Calculated properties

Formula	Space group	System	Theory	Remark	Result	observed
K4Li2BiSb	Amm2	-	HSE06+D3	-	calculated E$_{gap}$ 1.35 eV	-
CsRaPt4	F-43m	(111) surface, another cut	r2SCAN+rVV10	-	surface formation energy 0.91 J/m^2	-
Lu$_2$Te$_3$	Cmc2$_1$, no. 36	-	r2SCAN+rVV10	-	crystallographic density D$_x$ 7.45 g/cc; signed distance to the hull of all other phases (positive above) 6 meV atom⁻¹; crystal binding energy relative to isolated atoms 4.88 eV atom⁻¹	Lu2Te3 (Fddd): density 7.8 g/cm³
10^20.6 cm⁻³ Nb-doped WSe$_2$ from growth at 1100 °C and anion share 0.7	-	-	VASP (PBEsol with hybrid band edges)	-	log₁₀ of the free-hole density n$_h$ in cm⁻³ 20.60; acceptor depth 0.139 eV; chemical potential excess over saturation -0.171 eV	-
B-doped diamond (C) with a dopant concentration of 10^19.6 cm⁻³, annealed at 600 °C after growth at 1700 °C and a hydrogen pressure of 10^−1 bar	-	-	HSE (25% exact exchange, 33% in cubic BN)	hydrogen from H2 or its compound with the anion, whichever gives it the lower chemical potential	acceptor depth 0.318 eV	-
Cu(111) slab with an additional 1 F and 2 S (model 507555)	-	-	our DFT code (PBEsol)	-	ΔE vs. initial structure -0.77 eV	-
NiRhBiTe	P3m1	-	r2SCAN	-	crystallographic density D$_x$ 10.52 g/cc; signed distance to the hull of all other phases (positive above) 143 meV atom⁻¹; crystal binding energy relative to isolated atoms 3.83 eV atom⁻¹; DOS at the Fermi level 0.68 per eV per atom	-
Ir$_3$HfB$_4$	P6$_3$/m, no. 176	-	PBEsol	-	calculated E$_{gap}$ 0.00 eV	-
BaHfSe3	P63/mmc	-	PBE	-	total magnetic moment per atom 0.00 μ_B/atom	-
HfH$_2$P$_2$O$_6$	P2$_1$/c, no. 14	-	r2SCAN+rVV10	-	calculated minimum direct energy gap 6.04 eV	-
Pb$_2$Hf$_2$B	P$\bar{3}$m1, no. 164	(0001) facet	r2SCAN	-	surface formation energy 0.25 J/m^2	-
PbPdLu	F$\bar{4}$3m, no. 216	(100) facet	r2SCAN+rVV10	-	work function Φ 4.17 eV	-
UWO6	P4	-	r2SCAN	-	total magnetic moment per atom 0.00 μ_B/atom	-
AgLa$_2$	I4/mmm, no. 139	-	PBE	-	crystallographic density D$_x$ 6.89 g/cc; signed distance to the hull of all other phases (positive above) 23 meV atom⁻¹; crystal binding energy relative to isolated atoms 3.82 eV atom⁻¹; DOS at the Fermi level 1.40 per eV per atom	-
Zn-doped (10^19.5 cm⁻³) CuI alloyed with 15% CuBr and grown at 350 °C with an anion share of 0.66	-	-	HSE (33% exact exchange) with PBEsol spin-orbit and vibrational edge shifts	-	acceptor depth 0.163 eV	-
Si: the Si(001) surface with 1 N and 3 H added, structure 36ee19	-	-	our DFT code (PBEsol)	-	ΔE vs. initial structure -2.02 eV	-